DFT results

Calculations on P3Cl14Br (I4/m) (-3% uniaxial strain along [110]) with r2SCAN yield an effective mass of electrons of 0.86 m₀.

Calculations on rhombohedral In3Te4 (No. 166) with SOGGA11 yield an electronic density of states near the Fermi level (within about 0.2 eV) of 0.196 states/eV per atom.

Calculations on monoclinic Co3Ni7 (No. 12) with PBEsol yield an electronic density of states near the Fermi level (within about 0.2 eV) of 1.274 states/eV per atom, a spin polarisation of the electronic states near the Fermi level of -75.76 % and a maximum site-projected spin moment of 1.714 μ_B.

With SevenNet-0 (machine-learned potential), we obtain for tetragonal Ni5Li2Sn (No. 139) (remark: doubtful: it relaxed to a cell whose proportions differ from the given one's by over 8%) a single-crystal elastic constant C44 of 88.87 GPa, an isotropic Poisson ratio (VRH) of 0.361, a vL (polycrystal) of 5.118 km/s, a speed of sound (shear waves, polycrystal) of 2.384 km/s and a θD from elastic constants of 349.8 K.